transition-state theory on optB88-vdW//r²SCAN+rVV10 predicts that the reaction O-[C3H9Si]* + Ru(EtCp)(NC4H4) → O-Ru(NC4H4)* + [C3H9Si]EtCp (Ru(EtCp)(NC4H4) = (ethylcyclopentadienyl)(pyrrolyl)ruthenium) at a full inhibitor layer of (dimethylamino)trimethylsilane (bound by SiMe3(NMe2) + H* → SiC3H9* + C2H7N; 0.7 per nm²) on SiOCH, modeled as methylated amorphous SiO₂ with 2.8 Si-CH₃ and 1.4 OH per nm² (1.45 nm² supercell, gas pressure 10 Pa) (remark: not checked against measurements; a higher saddle may lie on the way; from a constrained structure, not a true saddle; one patch of a glass that a learned potential made; the slab may have a lower form; with estimated vibrations) has a log10 of the net rate per site in s⁻¹ at 150 °C, for this reaction in the absence of competing ones of -45.0, a log10 of the net rate per site in s⁻¹ at 250 °C, for this reaction in the absence of competing ones of -36.8 and a log10 of the net rate per site in s⁻¹ at 350 °C, for this reaction in the absence of competing ones of -31.2.